| Crystal | Symmetry | Functional | Density of states within about 0.4 eV of the Fermi level [states/eV per atom] |
|---|---|---|---|
| PtPb2 | I4/mcm | OFR2 | 0.494 |
| Ga5As3Te3 | Pmm2 | HSE12s | 0.016 |